Calculations on CuTiO2(TeO3) in P-1 with r2SCAN+rVV10 yield a formation energy of -1.78 eV per atom.